At the DFT (PBEsol) level, the (111) surface of ceria (CeO2) (space group Fm-3m) (6.2 Å film) shows a mean nearest-neighbour (NN) spacing of 2.295 angstrom, a slab thickness between the outermost nuclei of 4.579 angstrom and a minimum interatomic distance of 2.278 angstrom.

At the DFT (PBE) level, As3 Ga4 In1 Sb2 (space group Cm, no. 8) shows a ΔHf of -0.2 eV/atom.

According to DFT (PBEsol), Cs2SnBrI5 (space group I4mm) has a unit cell dimension a of 8.125 angstrom and a lattice constant c of 11.43 angstrom.

According to DFT-LDA, an atomically thin sheet of I-Cu₂WS₄ (1-layer slab) has an energy of cleavage of 0.3 J m⁻².